{"formula": "hexagonal lanthanum sesquioxide", "case": "complex of N incorporated on the O sublattice and N incorporated on the O sublattice, charge +1, spin 1/2, on the O site with 6 La at a mean 2.73 Å and the O site with 4 La at a mean 2.39 Å, about Cs symmetry, nucleus: La with 6 O at 2.35 to 2.78 Å and 1 N at 2.65 Å, 2.65 Å from the atom with the most spin", "xc": "HSE", "remark": "this charge is never the stable one; the isotropic part lacks core polarization", "smallest-magnitude principal value of the ¹³⁹La hyperfine tensor [MHz]": 46.3, "intermediate-magnitude principal value of the HFC tensor A(¹³⁹La) [MHz]": 46.5, "eigenvalue of the ¹³⁹La hyperfine interaction tensor with the largest absolute value [MHz]": 86.9}